Calculated properties

RPBE//r2SCAN+rVV10 predicts that the removal of one surface atom as NH3(g) on AlN(0001), with NH2 on three in four of the top Al atoms and NH3 on the rest, after adsorbing 2.0 HF per nm² (1.00 nm² cell) (remark: not checked against measurements; an upper bound; the polar slab has an unscreened field) has a removal energy at the easiest site found, with any ligands taken from the surface of 0.09 eV.
HSE06//r2SCAN+rVV10 predicts that the removal of one surface atom as H2O(g) on HCl-covered tetragonal SrTiO₃(001), TiO₂-terminated, at 5.0 HCl per nm², starting from the bare surface (1.21 nm² surface cell) (remark: not checked against measurements; a rebuilt layer, which a real surface needn't reach; an upper bound) has a removal energy at the easiest site found, with any ligands taken from the surface of 1.11 eV.
rev-vdW-DF2//r2SCAN+rVV10 gives the removal of one surface atom as SiCl4(g) on Cl/β-Si₃N₄(0001) (reconstructed, no other adsorbates, Cl coverage 4.0 nm⁻²) (1.50 nm² surface cell) (remark: not checked against measurements; a rebuilt layer, which a real surface needn't reach; an upper bound) a removal energy at the easiest site found, with any ligands taken from the surface of 7.83 eV.
rev-vdW-DF2//r2SCAN+rVV10 predicts that the removal of one surface atom as SiH3(g) on H-covered 4H-SiC(11-20) (bare starting surface, 22.4 H nm⁻²) (1.07 nm² surface cell) (remark: not checked against measurements; a rebuilt layer, which a real surface needn't reach; an upper bound) has a removal energy at the easiest site found, with any ligands taken from the surface of 3.49 eV.
rev-vdW-DF2//r2SCAN+rVV10 predicts that the removal of one surface atom as H2O(g) on initially bare m-WO₃(001) after adsorption of 1.8 HBr/nm² (1.08 nm² surface cell) (remark: not checked against measurements; an upper bound) has a removal energy at the easiest site found, with any ligands taken from the surface of 1.23 eV.
r2SCAN+rVV10 gives the removal of one surface atom as CH2(g) on H-terminated diamond(100)-(2×1), one H per dimer atom, after adsorption of 2.0 HCl per nm² (1.01 nm² surface cell) (remark: not checked against measurements; a rebuilt layer, which a real surface needn't reach; an upper bound) a removal energy at the easiest site found, with any ligands taken from the surface of 5.90 eV.
HSE06//r2SCAN+rVV10 predicts that the removal of one surface atom as H2O(g) on fluorinated rutile GeO₂(110) with 5.6 terminal F/nm² and 5.6 bridging F/nm², plus 1.9 adsorbed HF/nm² (1.07 nm² surface cell) (remark: not checked against measurements; an upper bound; sensitive to the slab's thickness) has a removal energy at the easiest site found, with any ligands taken from the surface of 2.07 eV.
RPBE//r2SCAN+rVV10 predicts that the removal of one surface atom as SiI3(g) on originally adsorbate-free Si(111) in the (2×2) adatom/rest-atom reconstruction, with 10.4 I nm⁻² added by adsorption (1.53 nm² surface cell) (remark: not checked against measurements; a rebuilt layer, which a real surface needn't reach; an upper bound) has a removal energy at the easiest site found, with any ligands taken from the surface of -0.18 eV.
r2SCAN+rVV10 gives the removal of one surface atom as NH3(g) on (10-10) surface of GaN, capped with one OH per top-layer Ga and one H per top-layer N, after uptake of 8.1 HF per nm² (0.99 nm² surface cell) (remark: not checked against measurements; a rebuilt layer, which a real surface needn't reach; an upper bound) a removal energy at the easiest site found, with any ligands taken from the surface of 1.58 eV.
rev-vdW-DF2//r2SCAN+rVV10 gives the removal of one surface atom as RuCl3(g) on initially bare Ru(10-10), after adsorbing 4.4 Cl per nm² (0.92 nm² cell) (remark: not checked against measurements; an upper bound; its electronic state is in doubt; r2SCAN+rVV10's magnetism here may be an artefact) a removal energy at the easiest site found, with any ligands taken from the surface of 9.15 eV.
r2SCAN+rVV10 gives the removal of one surface atom as IrF4(g) on F-covered Ir(100) at a coverage of 20.4 F atoms/nm², starting from the clean surface (1.18 nm² surface cell) (remark: not checked against measurements; a rebuilt layer, which a real surface needn't reach; an upper bound) a removal energy at the easiest site found, with any ligands taken from the surface of 1.19 eV.
RPBE//r2SCAN+rVV10 gives the removal of one surface atom as Rh(g) on S-covered Rh(111) at a coverage of 4.0 S atoms/nm², starting from the clean surface (0.75 nm² surface cell) (remark: not checked against measurements; an upper bound; r2SCAN+rVV10's magnetism here may be an artefact) a removal energy at the easiest site found, with any ligands taken from the surface of 6.44 eV.
RPBE//r2SCAN+rVV10 predicts that the removal of one surface atom as GeF(g) on Cl-capped Ge(100)-(2×1) dimer surface, one Cl per dimer atom, after F substitution of 4.7 Cl per square nanometre (1.28 nm² surface cell) (remark: not checked against measurements; an upper bound) has a removal energy at the easiest site found, with any ligands taken from the surface of 3.08 eV.
RPBE//r2SCAN+rVV10 predicts that the removal of one surface atom as Ti(g) on TiSi₂(C54)(001), rearranged from the bare surface, at 7.7 adsorbed S per nm² (1.57 nm² surface cell) (remark: not checked against measurements; a rebuilt layer, which a real surface needn't reach; an upper bound) has a removal energy at the easiest site found, with any ligands taken from the surface of 6.50 eV.
rev-vdW-DF2//r2SCAN+rVV10 predicts that the removal of one surface atom as YCl3(g) on Y₂O₃(111) (bixbyite phase, hydroxylated, 3.1 μ-OH/nm²) + 4.1 adsorbed HCl/nm² (1.94 nm² surface cell) (remark: not checked against measurements; a rebuilt layer, which a real surface needn't reach; an upper bound) has a removal energy at the easiest site found, with any ligands taken from the surface of 6.64 eV.
r2SCAN+rVV10 predicts that the removal of one surface atom as AsF3(g) on F adsorbed on clean GaAs(110), coverage 11.8 nm⁻² (1.35 nm² surface cell) (remark: not checked against measurements; a rebuilt layer, which a real surface needn't reach; an upper bound) has a removal energy at the easiest site found, with any ligands taken from the surface of 3.78 eV.